Simulation summary

collision-limit rate theory on r2SCAN-D4//ωB97X-D3(BJ) predicts that gas-phase ligand exchange between Nb(CH3)3Cl2 and AlH3 to form NbH(CH3)3Cl and AlH2Cl (remark: not checked against measurements; no saddle was found, and the real rate may be far lower) has a base-10 logarithm of an upper limit to the limiting high-pressure rate constant k∞ in cm³ molecule⁻¹ s⁻¹ at 100 °C of -9.6, a base-10 logarithm of an upper limit to the limiting high-pressure rate constant k∞ in cm³ molecule⁻¹ s⁻¹ at 200 °C of -9.4, a base-10 logarithm of an upper limit to the limiting high-pressure rate constant k∞ in cm³ molecule⁻¹ s⁻¹ at 300 °C of -9.3 and a base-10 logarithm of an upper limit to the limiting high-pressure rate constant k∞ in cm³ molecule⁻¹ s⁻¹ at 400 °C of -9.3. HSE06 gives interstitial O near the interface of amorphous Al2O3 on amorphous InGaZn4O7 (7.0 Å into the amorphous InGaZn4O7 from interface 2, bonded to 1 In + 3 Zn at charge +2, bonded to 1 Ga + 2 In + 1 Zn at charge -2) (remark: one site in one model; the glass itself may hold the carrier; the defect moves or rebonds away from this site; this method missed its lab check; includes rebonding) a vertical charge transition level above the VBM of amorphous InGaZn4O7 (charge +1 → 0) of 2.58 eV, an ionic relaxation energy in charge state 0 after a vertical transition from charge state +1 of 1.66 eV, a vertical charge transition level above the VBM of amorphous InGaZn4O7 (charge 0 → +1) of -0.02 eV, an ionic relaxation energy in charge state +1 after a vertical transition from charge state 0 of 0.94 eV and a ΔQ (+1/0) of 5.4 amu^½ Å. HSE06 on r2SCAN geometries predicts that an O atom (bonded to 2 In and 1 Ga; 2.80 Å from the defect) at an O vacancy holding one H (charge -1; as H on metal; the missing O was bonded to 1 In and 2 Ga; nearest metals Ga at 1.4 Å, In at 1.9 Å, Ga at 2.1 Å, In at 3.4 Å and Ga at 3.5 Å) in amorphous In-Ga-Zn oxide (In:Ga:Zn = 1:4:1) (remark: such values missed their lab check; a learned potential made the glass; metals trap two of the electrons, and in HSE06 such forms are almost never as stable as charge +1) has an electric quadrupole coupling constant C_Q of the O-17 nucleus of 4.73 MHz. r2SCAN ΔSCF predicts that an O atom (neighbours Ga at 1.91 Å (which has 5 O), Zn at 2.01 Å (5 O), In at 2.08 Å (4 O); 2.61 Å from the defect) at an O vacancy (charge 0; the missing O was bonded to 2 In, 1 Ga and 1 Zn; nearest metals In at 1.8 Å, Zn at 1.9 Å, Ga at 2.2 Å, In at 2.7 Å and Zn at 3.2 Å) in a-InGaZnO4 (remark: not checked against measurements; a learned potential made the glass) has an O 1s core-level shift (CLS) from the mean O binding energy in the pristine film of -0.37 eV. DD-r2SCAN predicts that As on N's site next to a vacancy of Ga in wurtzite GaN (P63mc) (net spin 0 μB at charge -1 and 1 μB at charge -2) (remark: the same atoms are lower as another defect; a lower electronic state was found; one charge is never the lowest (negative U); such values missed their lab check) has a Franck–Condon energy EFC in final charge state -1, from the ground-state geometry of initial charge state -2 of 0.56 eV, a SHR in charge state -1, from the geometry of charge state -2 of 17, an effective phonon energy at charge -1, -1/-2 configuration coordinate of 27 meV, a Franck–Condon energy EFC in final charge state -2, from the ground-state geometry of initial charge state -1 of 0.65 eV, a SHR in charge state -2, from the geometry of charge state -1 of 20 and an effective phonon energy at charge -2, -1/-2 configuration coordinate of 27 meV. r²SCAN predicts that an O atom (bonded to 3 In; 3.22 Å from the defect) at an O vacancy (charge +2; the missing O was bonded to 2 In and 1 Zn; nearest metals In at 2.5 Å, In at 2.5 Å, Zn at 2.6 Å, Ga at 2.7 Å and Ga at 3.4 Å) in amorphous In-Ga-Zn-O (In:Ga:Zn = 2:1:1) (remark: such values missed their lab check; a learned potential made the glass) has an electric quadrupole coupling constant C_Q of the O-17 nucleus of 5.56 MHz and an asymmetry ηQ of the quadrupole coupling tensor of 0.83. ωB97M-V//ωB97X-D3(BJ) gives SiCl3(NiPr2)⁺ → SiCl3⁺ + NiPr2 (gas phase) (remark: not checked against measurements) a dissociation energy D_0 of 3.71 eV. transition-state theory on optB88-vdW//r2SCAN+rVV10 gives the reaction triazole → C2H2N3* + H* (by N-H scission; triazole = 1,2,4-triazole) on bare W(110) (1.13 nm² cell, gas at 10 Pa) (remark: r2SCAN+rVV10 missed its lab check on sticking probabilities; with estimated vibrations) a common logarithm of the net per-site reaction rate in s⁻¹ at 150 °C, competition from other reactions ignored of 0.8, a common logarithm of the net per-site reaction rate in s⁻¹ at 250 °C, competition from other reactions ignored of 3.3, a common logarithm of the net per-site reaction rate in s⁻¹ at 350 °C, competition from other reactions ignored of 4.3 and a common logarithm of the net per-site reaction rate in s⁻¹ at 450 °C, competition from other reactions ignored of 4.4. r2SCAN+rVV10 gives CO on CH3-terminated Si(111), all top-layer Si dangling bonds capped by CH3 (non-dissociative adsorption, θ = 0.87 nm⁻²) (remark: not checked against measurements) an E_slab+ads − E_slab − E_ads,free of -0.10 eV. ωB97M-V//ωB97X-D3(BJ) predicts that the loss of O⁻ from IrOBr2 on gas-phase electron attachment to leave neutral IrBr2 (remark: not checked against measurements; unsure, as CCSD(T) disagrees) has a 0 K thermochemical threshold energy of 2.57 eV. r²SCAN predicts that Ru on the Al site at the (101)[010] symmetric tilt grain boundary in θ-CuAl2 (area per solute atom of 0.92 nm²) (remark: not checked against measurements; a lower structure of the clean boundary exists) has a solute segregation energy to the energetically preferred site from a substitutional site in bulk CuAl2 (negative if bound) of -0.53 eV. harmonic transition-state theory on r2SCAN+rVV10//rev-vdW-DF2 predicts that the surface dissociation step AlH(CH2CHCH2)* + * → Al(CH2CHCH2)* + H* on Al/Co-terminated CoAl(110) (remark: the same calculation in rev-vdW-DF2 missed its lab check on barriers; the slab's lower magnetic state isn't used) has a base-10 logarithm of the forward reaction rate constant in s⁻¹ at 200 °C of 12.8, a base-10 logarithm of the forward reaction rate constant in s⁻¹ at 300 °C of 12.9, a base-10 logarithm of the forward reaction rate constant in s⁻¹ at 400 °C of 12.9 and a log10 of the backward rate constant in site⁻¹ s⁻¹ at 300 °C and unit coverages of 8.4. r2SCAN+rVV10 gives a freestanding (101)-oriented HfO2 thin film 5 cation layers thick, cut from the ferroelectric orthorhombic Pca2_1 phase (bare slab, polar direction along c) (remark: not checked against measurements; it may have no barrier to the lower form; only metastable; the k-mesh can miss a band edge) an ionisation energy EI on the P+ side of 5.39 eV, an E_vac − E_VBM at the negative polar surface of 6.59 eV, an EA of the positively polarized surface of 1.83 eV, an Eea (negatively polarised face) of 3.03 eV and a calculated energy band gap (counting any surface states) of 3.56 eV. ωB97M-V//ωB97X-D3(BJ) gives the gas-phase dissociative ionization e⁻ + CHFClBr → CHFCl + Br⁺ + 2 e⁻ a 0 K thermochemical threshold energy of 14.41 eV. r2SCAN+rVV10 with HSE06 band edges + a hydrogenic model with r2SCAN's band mass predicts that substitutional yttrium on the molybdenum site in 3R-MoS2 (dopant-favourable growth limit, (Δμ_Y, Δμ_Mo) = (-5.95, -2.81) eV with respect to the elements) (remark: not checked against measurements) has an E_f(q = 0, EF = E_VBM) of 4.13 eV. LAK + Landauer transport predicts that the Rh2Si-terminated MnP-type RhSi(101) / 2.6 O atoms per nm² / Rh2Si-terminated MnP-type RhSi(101) junction (bottom-to-top order, close-packed directions parallel, both leads aligned) (remark: the same calculation in r2SCAN missed its lab check on sharp joins of pure metals; an idealized interface; may not be converged; sensitive to the cell, as the crystal has few channels; a lower structure may exist) has a specific resistance of 12.3 fΩ m², a mean electron reflectance of 68.9 % and a Landauer conductance per unit area of 0.05615 ×10¹⁵ S/m². r2SCAN+rVV10 predicts that a loss peak (mostly the bend of NH bonded to two Si) in the infrared difference spectrum (after less before, reacting groups only, field normal to the surface, 20 cm-1 line width) of the step N-H* + Hf(NEtMe)4 → N-Hf(NEtMe)3* + HNEtMe on (0001)-oriented β-Si3N4 with 6.0 NH2 and 6.0 NH surface species per nm² (1.5 nm² per periodic cell) (remark: such values missed their lab check in r2SCAN+rVV10; the product may have lower forms) has an ω_harm of 1220 cm⁻¹. rev-vdW-DF2 on r2SCAN+rVV10 geometries gives one Sb atom on free-standing pristine monolayer 1H-MoSe2 (remark: the same calculation in r2SCAN+rVV10 missed its lab check) a binding energy at the global-minimum site with respect to the free atom, positive if bound of 0.35 eV and a transition-state energy relative to the isolated atom, for passage through the sheet of 3.97 eV. HSE06 on r2SCAN geometries predicts that the (111) CTB in CdTe (#216) (rotation twin, +3% strain along the plane normal (tension positive), mechanical work at that constant stress taken into account, period 35 Å) (remark: not checked against measurements) has a calculated energy gap Eg of the pristine crystal (no fault) of 1.355 eV. r2SCAN+rVV10 gives the reaction Hf(NMe2)4 → C8H23HfN4* + H* (by C-H scission, on the surface's metal atoms; Hf(NMe2)4 = tetrakis(dimethylamido)hafnium) at a full inhibitor layer of bis(dimethylamino)dimethylsilane (bound by SiMe2(NMe2)2 → SiC4H12N* + C2H6N*; 1.1 per nm²), less one molecule per cell, on clean TiN(100) (in-plane cell area 1.78 nm²) (remark: not checked against measurements; no path to this product was searched) a reaction energy to the adsorbed products, relative to the separated reactants of -2.47 eV. r2SCAN on r2SCAN+rVV10 geometries predicts that the 10-cation-layer free-standing (11-20) slab of hexagonal wurtzite ZnO (P63mc) (each surface carrying 1 added HCl per 29 Å²) (remark: not checked against measurements) has a surface energy γ (mean of both faces, relative to the crystal and free HCl at 0 K) of 0.15 J m⁻², a total energy referenced to the bulk P63mc wurtzite crystal and isolated HCl molecules (T = 0 K) of 26.7 meV per cation and a binding energy per adsorbed HCl relative to the pristine film (negative for favorable binding) of -1.849 eV. DD-r2SCAN predicts that substitutional aluminum on the hafnium site next to substitutional fluorine on the oxygen site in ordered Hf0.5Zr0.5O2 (#7) (ordered alloy, lowest-energy configuration for each charge state) (remark: the supercell may bias an open shell's anisotropy; not checked against measurements) has a dE_f/dε_∥ ((001) biaxial strain, tension positive, charge state -1, EF = E_VBM) of -13 meV/% and a dE_f/dε (uniaxial stress ∥ [100], tensile ε > 0, q = -1, EF = E_VBM) of -2 meV/%. transition-state theory on rev-vdW-DF2//r2SCAN+rVV10 (no better than guessing on published processes) gives the initial uptake of ZrCl4 after the inhibitor butanethiol (100 Pa; a full layer wherever it stays) on bare TiN(100) vs. amorphous SiO2 (4.1 OH nm⁻²) (at 10 Pa precursor) (remark: this method missed its lab check on sticking probabilities; first steps on ideal surfaces, not a film's selectivity; one patch of a glass that a learned potential made; the limits are for a further step that takes 1 s or no time; the slab has a lower form; this approach missed its lab check on selectivity; uptake on TiN(100) is rough) a lower bound on log₁₀(r_TiN(100)/r_SiO2) at 150 °C of -39.0, a lower bound on log₁₀(r_TiN(100)/r_SiO2) at 250 °C of -31.9, a lower bound on log₁₀(r_TiN(100)/r_SiO2) at 350 °C of -26.8, an upper end of the estimated range of log10 of the TiN(100)-to-SiO2 uptake rate ratio at 150 °C of -36.9, an upper end of the estimated range of log10 of the TiN(100)-to-SiO2 uptake rate ratio at 250 °C of -30.3 and an upper end of the estimated range of log10 of the TiN(100)-to-SiO2 uptake rate ratio at 350 °C of -25.4. HSE06 on r2SCAN geometries predicts that a recoiling Al atom in Al2O3 (corundum structure, bonded to 6 O, 190-atom cell at 0 K, kicked about 3° off [11-20], 29° from pointing at a bonded neighbour, on a line that passes 0.2 Å from the Al atom 4.8 Å ahead, one trajectory after a recoil of 42.8 eV) (remark: not checked against measurements) has a stored defect energy after relaxation of 5.82 eV.